Computed values

K2GeTeO6 in Imma by r2SCAN -> mass density 4.68 g/cm3, atomization energy per atom 4.05 eV atom⁻¹
alpha-GeTe in R3m by r2SCAN+rVV10 -> mass density 6.12 g/cm3, energy relative to the most stable decomposition products 24 meV/atom, atomization energy per atom 3.33 eV atom⁻¹ [measured: density = 6.2 g/cm³, cohesive energy = 589 kJ/mol (heats of formation)]
CeN in Fm-3m by r2SCAN -> mass density 7.81 g/cm3, energy relative to the most stable decomposition products -163 meV/atom, atomization energy per atom 6.08 eV atom⁻¹, density of states at the Fermi energy 0.88 per eV per atom [measured: density = 7.89 g/cm³, cohesive energy = 293 kcal/mol (six-coordinate structure)]
hübnerite (manganese(II) tungstate) by r2SCAN+U+rVV10 -> mass density 7.31 g/cm3, energy relative to the most stable decomposition products -106 meV/atom [measured: density = 7.2 g/cm³ (huebnerite, mineral, from specific gravity)]
Ga2SbP in P-4m2 by r2SCAN+rVV10 -> mass density 5.05 g/cm3, atomization energy per atom 3.39 eV atom⁻¹
Ca2ZnGa3 in Cm, No. 8 by r2SCAN -> mass density 4.73 g/cm3, energy relative to the most stable decomposition products 0 meV/atom, atomization energy per atom 2.91 eV atom⁻¹, density of states at the Fermi energy 0.31 per eV per atom
β-cobalt, treated as non-magnetic by r2SCAN -> mass density 9.85 g/cm3, atomization energy per atom 4.23 eV atom⁻¹, density of states at the Fermi energy 1.856 per eV per atom [measured: Co (Fm-3m): cohesive energy = 98.7 kcal/mol, or 4.28 eV per atom (heat of sublimation at melting point); Co (fcc, Fm-3m): density = 8.8 g/cm³ (298 K)]
Mg3ZrCu8 in P3m1, No. 156 by r2SCAN -> mass density 6.58 g/cm3, energy relative to the most stable decomposition products 4 meV/atom, atomization energy per atom 3.64 eV atom⁻¹, density of states at the Fermi energy 0.56 per eV per atom
AgGa(SeO4)2 in C2/m by r2SCAN+rVV10 -> mass density 4.99 g/cm3, energy relative to the most stable decomposition products -9 meV/atom, atomization energy per atom 3.81 eV atom⁻¹
Pt2ZrIn in Fm-3m, No. 225 by r2SCAN -> mass density 13.69 g/cm3, energy relative to the most stable decomposition products 57 meV/atom, atomization energy per atom 5.76 eV atom⁻¹, density of states at the Fermi energy 0.52 per eV per atom
Ti3P-type La3Ge in P42/n, No. 86 by r2SCAN -> mass density 6.28 g/cm3, energy relative to the most stable decomposition products 11 meV/atom, atomization energy per atom 4.49 eV atom⁻¹
FeCoAl2 in P4/mmm by r2SCAN -> mass density 5.97 g/cm3, energy relative to the most stable decomposition products 44 meV/atom, atomization energy per atom 4.49 eV atom⁻¹, density of states at the Fermi energy 0.44 per eV per atom
CaSb2F8 in C2, No. 5 by r2SCAN+rVV10 -> mass density 4.48 g/cm3, energy relative to the most stable decomposition products 49 meV/atom, atomization energy per atom 4.30 eV atom⁻¹
Ba8Y4CuMo3O24 in I4/mmm, No. 139 by r2SCAN+U+rVV10 -> mass density 6.15 g/cm3, energy relative to the most stable decomposition products 23 meV/atom
LaHg3 in P63/mmc, No. 194 by r2SCAN -> mass density 11.85 g/cm3, energy relative to the most stable decomposition products -23 meV/atom, atomization energy per atom 1.84 eV atom⁻¹, density of states at the Fermi energy 0.65 per eV per atom [measured: density = 12.3 g/cm³ (Ni3Sn type, hexagonal, X-ray density, calculated from measured cell)]
MnCu5 in C2/m, No. 12 by r2SCAN -> mass density 8.61 g/cm3, energy relative to the most stable decomposition products 26 meV/atom, atomization energy per atom 3.79 eV atom⁻¹, density of states at the Fermi energy 0.35 per eV per atom